Computed values

With r2SCAN, we obtain for Sc replacing Os at the I2 fault, (0001) plane, in Os [No. 194] (remark: not checked against measurements) a segregation energy (on the site nearest the fault plane, negative if bound) of -0.728 eV. Calculations on Hf substituted for one N atom in the top plane of the N-terminated ε-TaN(10-11) surface (Hf relaxes off the site) with BEEF-vdW on rescaled rev-vdW-DF2 geometries (remark: the same calculation in rev-vdW-DF2 missed its lab check on pure metals; reference state: metastable, as a structure with a displaced host atom lies over 1 eV lower) yield a segregation energy (from the like site 4.8 Å deep, negative if this site is favored) of -7.69 eV. With r2SCAN, we obtain for Ru on Zr's site at the I2 stacking fault on (0001) in Zr [P63/mmc] (remark: not checked against measurements; a lower structure may be missing) a segregation energy (on the site nearest the fault plane, negative if bound) of -0.001 eV and a segregation energy (on the lowest site near the fault, negative if bound) of -0.211 eV. With r2SCAN+rVV10 on rescaled rev-vdW-DF2 geometries, we obtain for Sb_Ti defect at a depth of 4.2 Å in Si-terminated C49-TiSi2(021) (axes a < c < b) (remark: the same calculation in rev-vdW-DF2 missed its lab check on pure metals; the real surface would probably be partly covered by its own adatoms; reference state: metastable, as a structure with a displaced host atom lies over 1 eV lower) a segregation energy (from the like site 4.5 Å deep, negative if this site is favored) of 0.31 eV. With rev-vdW-DF2, we obtain for the (110) face of rhodium with one scandium atom incorporated substitutionally in its first atomic layer (remark: this method missed its lab check on pure metals; reference state: run without spin, though it may be magnetic) a segregation energy (from the like site 5.2 Å deep, negative if this site is favored) of -0.90 eV. Calculations on a single S-for-Si substitution 2.6 Å under the mixed Si–Ti termination of Ti5Si3(0001) with BEEF-vdW on rescaled rev-vdW-DF2 geometries (remark: the same calculation in rev-vdW-DF2 missed its lab check on pure metals; reference state: not fully relaxed) yield a segregation energy (from the like site 5.1 Å deep, negative if this site is favored) of -0.02 eV. With PBEsol on rescaled r2SCAN geometries (VASP), we obtain for nitrogen replacing germanium at the intrinsic stacking fault on the (111) plane in Ge [No. 227] (charge +1) (remark: not checked against measurements) a segregation energy (on the site nearest the fault plane, negative if bound) of -0.018 eV and a segregation energy (on the site near the fault that is lowest in r2SCAN, but not in this method, negative if bound) of -0.012 eV. Calculations on substitutional Sb at the Si site 2.1 Å below the Sc-terminated ScSi(010) surface (axes c < a < b) with rev-vdW-DF2 (remark: this method missed its lab check on pure metals; reference state: run without spin, though it may be magnetic) yield a segregation energy (from the like site 5.4 Å deep, negative if this site is favored) of -0.04 eV.